Calculated properties

YIn<sub>2</sub>Sc<sub>3</sub>N<sub>6</sub> (space group Amm2); PBEsol; electron effective mass: 0.28 m_e
Cd<sub>2</sub>SiGePSbAs<sub>2</sub> (space group P1); MS0; electron effective mass: 0.06 m_e
Al<sub>5</sub>GaN<sub>5</sub>P (space group R3); PBEsol; electron effective mass: 0.25 m_e
PdCsO<sub>6</sub>Br (space group P312); r2SCAN; electron effective mass: 1.61 m_e
Al<sub>3</sub>As<sub>3</sub>Si<sub>3</sub>SeS<sub>2</sub> (space group P31m); PBEsol+D3(BJ); electron effective mass: 0.40 m_e
Hg<sub>2</sub>AgBS<sub>4</sub> (space group I-4); r2SCAN; electron effective mass: 0.11 m_e
Pt<sub>3</sub>NiTi<sub>4</sub>Ge<sub>4</sub> (space group P-43m); LDA; electron effective mass: 1.23 m_e
C2Br4S2 (space group P21/c); mBEEF; electron effective mass: 2.36 m_e
ZnCdN12 (space group P1); r2SCAN (remark: doubtful); electron effective mass: 1.24 m_e
ZnC<sub>4</sub>H<sub>4</sub>Se<sub>3</sub>S (space group P1); r2SCAN (remark: doubtful: two programs disagree under PBEsol); electron effective mass: 2.16 m_e
Li2InGaSe4 (space group I-42m); LDA; electron effective mass: 0.15 m_e
ZnCaBr<sub>2</sub> (space group R-3m); r2SCAN; electron effective mass: 0.54 m_e
NaAgF2 (space group P63/mmc); PBEsol; electron effective mass: 0.53 m_e
GaIn<sub>4</sub>P<sub>4</sub>As (space group Imm2); r2SCAN; electron effective mass: 0.07 m_e
monoclinic Ga2Ag2SeSTe2 (space group C2); WC; electron effective mass: 0.08 m_e
Ir<sub>4</sub>As<sub>4</sub>Te<sub>3</sub>Se (space group R3); TPSS (remark: doubtful); electron effective mass: 0.38 m_e
BiPTe2S (space group P2/m); r2SCAN+D3(BJ) (remark: doubtful: the gap is so narrow that the bands may be inverted); electron effective mass: 0.11 m_e
Cd<sub>4</sub>MgSe<sub>5</sub> (space group R3m); r2SCAN; electron effective mass: 0.12 m_e
AgNa<sub>2</sub>Br<sub>3</sub> (space group Immm); r2SCAN; electron effective mass: 0.32 m_e
Mg2SiGeN4 (space group Pc); r2SCAN+D3(BJ); electron effective mass: 0.31 m_e
GaInCuNaTe<sub>4</sub> (space group I-4); HISS+SOC; electron effective mass: 0.14 m_e
cesium hexachloroniobate(V) (space group R-3); r2SCAN (remark: doubtful); electron effective mass: 2.27 m_e
Ca<sub>2</sub>SeF<sub>2</sub> (space group I4/mmm); r2SCAN (remark: doubtful); electron effective mass: 0.59 m_e
SnSrSeO<sub>6</sub> (space group P312); r2SCAN; electron effective mass: 0.49 m_e
Cs<sub>2</sub>CN<sub>2</sub> (space group C2/m); r2SCAN; electron effective mass: 0.87 m_e
GaRb<sub>4</sub>I<sub>5</sub> (space group I4); PBEsol; electron effective mass: 0.61 m_e
Mg<sub>3</sub>Ba<sub>3</sub>Sb<sub>2</sub>AsH<sub>3</sub> (space group R3); HISS; electron effective mass: 0.35 m_e
GeSSe (space group I2<sub>1</sub>2<sub>1</sub>2<sub>1</sub>); LDA (remark: doubtful: it relaxed to a cell whose proportions differ from the given one's by over 8%); electron effective mass: 0.40 m_e
ZrHfSc<sub>2</sub>N<sub>2</sub>O<sub>4</sub> (space group C2); r2SCAN; electron effective mass: 0.62 m_e
ZnCaBaAs<sub>2</sub> (space group Cmc2<sub>1</sub>); HISS; electron effective mass: 0.30 m_e
Ga<sub>3</sub>Ca<sub>4</sub>LiN<sub>6</sub> (space group Im-3m); r2SCAN; electron effective mass: 0.29 m_e
KNaBaSn (space group F-43m); TASK; electron effective mass: 0.41 m_e